First-principles data

## ZnSnN2 (Pmc21)
r²SCAN results
enthalpy of formation: -0.1 eV/atom

## TlSe-type InTe
r2SCAN+rVV10 results
density: 6.28 g/cc
ΔE vs. competing phases: 67 meV atom⁻¹
cohesive energy Ec: 2.95 eV/atom
DOS at the Fermi level: 0.02 per eV per atom
observed: density 6.29 g/cm³ (298 K)

## ordered Hg0.5Zn0.5O(100) surface (I-4m2)
r2SCAN+rVV10 results
ionisation energy: 5.5 eV

## GeO2 (I-43m), carriers: electrons, per-atom: 0.1
r²SCAN results
SC transition temperature (r2SCAN, electron-doped, 0.1 e⁻/atom): 0.0 K
superconducting Tc from an anisotropic r2SCAN calculation with 0.1 extra electrons/atom: 0.0 K
λ (r2SCAN, electron doping of 0.1 e/atom): 0.28
logarithmic average phonon frequency ω_log at a doping of 0.1 electrons per atom in r2SCAN: 21.8 meV

## Li4Cu2Te3 (P-3m1)
r2SCAN+D4 results
density: 4.76 g/cc

## YCuO2 (R-3m), temperature: 300
HSE results
highest principal lattice thermal conductivity at room temperature from the Peierls–Boltzmann equation with the HSE06 hybrid functional: 32.77 W m⁻¹ K⁻¹
HSE06-BTE average κ_lat at room temperature with no isotope scattering: 24.95 W m⁻¹ K⁻¹
4-phonon scattering normalised by total scattering for heat-transporting modes at room temperature (phonon Boltzmann equation, HSE06 hybrid DFT): 9.6 %
HSE06 BTE mean free path Λ50 at 50% thermal conductivity accumulation at room temperature: 199.0 nm
lattice thermal conductivity along the a axis at room temperature from the Boltzmann transport equation with HSE06: 20.45 W m⁻¹ K⁻¹
BTE-calculated LTC along the b axis at room temperature using HSE06: 20.45 W m⁻¹ K⁻¹

## CoZn3 (P63/mmc), (21-30) surface
r²SCAN results
surface formation energy: 1.2 J m⁻²

## LuNiZnGe2(112) surface (I-4m2), spin polarisation off
GGA-PBEsol results
surface formation energy: 1.2 J m⁻²

## Li13Cr3Mn2Si10HF10 (P4/mmm)
r²SCAN results
volume per atom: 10 Å³/atom

## Cs2Li3VO4 (Ibam), temperature: 300
Boltzmann equation in r2SCAN+U results
r2SCAN+U average phonon linewidth-to-frequency ratio at room temperature: 4.7 %
wave-like tunneling fraction of the lattice thermal conductivity at room temperature from the Boltzmann transport equation with r2SCAN+U: 19.45 %

## ScSb3O6 (P21)
r2SCAN+rVV10 results
density: 5.08 g/cc
ΔE vs. competing phases: 67 meV atom⁻¹
cohesive energy Ec: 4.97 eV/atom

## ZnGa4ON4 (Imm2), temperature: 300
r²SCAN results
κL along c at room temperature (r2SCAN-BTE): 21.65 W m⁻¹ K⁻¹

## ZnAlAsSe (P3m1)
HSE results
electron Fermi-surface complexity factor calculated with the HSE06 hybrid functional: 1
effective mass m* of electrons along the axis of smallest mass from the HSE06 hybrid functional: 0.14 mₑ
effective mass m* of electrons along the axis of largest mass from the HSE06 hybrid functional: 0.18 mₑ
minimum vertical separation between the two lowest conduction bands near the CBM (HSE06): 0.67 eV
assured Nv*K* for electrons (HSE06): 1
assured electron DOS mass mde calculated with the HSE06 hybrid functional: 0.16 mₑ

## Ca2SmRh (P3m1)
r²SCAN results
imaginary part of the interband dielectric function averaged over 800–2500 nm: 27.7
average 700–1350 nm optical absorption per particle volume for a small spherical nanoparticle in water: 8.0 μm² per μm³
average 400–700 nm optical absorption per particle volume for a small spherical nanoparticle in water: 27.2 μm² per μm³

## Ca3Rh5In(10-10) surface (P-3m1)
r²SCAN results
surface formation energy: 1.5 J m⁻²

## CoNiSi4(110) surface (I41/amd), spin polarisation off
r²SCAN results
surface formation energy: 1.8 J m⁻²

## ordered Hf0.5Zr0.5Ta2Nb2 (P4/m)
r²SCAN results
density: 12.02 g/cc
ΔE vs. competing phases: 64 meV atom⁻¹
cohesive energy Ec: 6.88 eV/atom
DOS at the Fermi level: 1.42 per eV per atom

## MgCu2Ge (Cmcm)
r²SCAN results
computed E_gap: 0.0 eV

## Mo4TcSiB2 (Fmm2)
anisotropic Eliashberg theory in r2SCAN results
anisotropic Eliashberg Tc (r2SCAN, with any spin-orbit correction): 12.9 K

## CdZnS2 (I-42d)
r2SCAN with the gap of HSE06, with independent particles results
largest principal refractive index in the long-wavelength limit: 2.30
single-oscillator energy E0: 6.5 eV

## WRe2N (P3m1)
r²SCAN results
enthalpy of formation: -0.2 eV/atom

## Li5Al3B2Te10 (I-4)
B3LYP, of the electrons alone, at long wavelengths results
refraction index: 2.418
birefringence δ: 0.071

## Ti4VN4 (I4/m)
r²SCAN results
largest atomic magnetic moment: 1.22 Bohr magnetons
magnetization: 0.17 T
Fermi-level spin polarization magnitude: 36 %
energetic preference for ferromagnetism over the lowest-lying alternative ordering: 31 meV per magnetic atom

## Ni5Al6O14 (Pmma)
r²SCAN results
largest atomic magnetic moment: 1.60 Bohr magnetons
magnetization: 0.00 T
energetic preference for ferromagnetism over the lowest-lying alternative ordering: -121 meV per magnetic atom